Task: estimate the PBEsol ΔSCF on r2SCAN+rVV10 geometries result for a Se atom (in HSe; bonded to H, and to Al of the surface) of reacted H2Se (split into HSe (on Al) and H (on O)) on bare α-Al2O3(0001) (coverage 0.73 per nm²) (remark: its lab check passed, but had no case like this; its calibration, in a metal, may not carry over; other products may be lower).
Answer: Se 3d5/2 XPS binding energy referred to the vacuum level of the surface before adsorption and calibrated to a single measured peak 59.25 eV

Q: What does r2SCAN ΔSCF on r2SCAN+rVV10 geometries give for a Se atom (in HSe; bonded to H, and to Si and Co of the surface) of reacted H2Se (split into HSe (on Co and Si) and H (on Co)) on uncovered (111) face of CoSi₂ with a terminal silicon–cobalt–silicon trilayer (surface concentration Γ = 0.91 nm⁻²) (remark: its lab check passed, but had no case like this; its calibration, in a metal, may not carry over; other products may be lower)?
A: The Se 3d5/2 BE (vs. EF, one-point calibration to experiment) is 54.93 eV.

Q: What does r2SCAN ΔSCF on r2SCAN+rVV10 geometries give for a Se atom (bonded to 2 H, and to Rh of the surface) of intact adsorbed H2Se on bare Rh(111) surface (surface concentration Γ = 1.01 nm⁻²) (remark: its lab check passed, but had no case like this; its calibration, in a metal, may not carry over; at best metastable, as a reacted form is lower)?
A: The Se 3d5/2 BE (vs. EF, one-point calibration to experiment) is 56.14 eV.

Task: estimate the PBEsol ΔSCF on r2SCAN+rVV10 geometries result for a Se atom (bonded to 2 Ni and 2 Al of the surface) of reacted H2Se (split into Se (on Al and Ni) and 2 × H (on Ni)) on bare NiAl (110) substrate (surface concentration Γ = 1.08 nm⁻²) (remark: its lab check passed, but had no case like this; its calibration, in a metal, may not carry over; other products may be lower).
Answer: Se 3d5/2 BE (vs. EF, one-point calibration to experiment) 53.92 eV